DFT results

cubic indium phosphide (F-43m), (Mg_{In} + V_{P}) complex, charge 0, atom: P with 1 Mg at 2.45 Å and 3 In at 2.54 to 2.55 Å, 2.5 Å from the defect | PBEsol ΔSCF on r2SCAN geometries (remark: such values missed their lab check, which had only other elements; one k-point can split like atoms by about 0.3 eV) | change in phosphorus 2p binding energy from its perfect-crystal value: -0.34 eV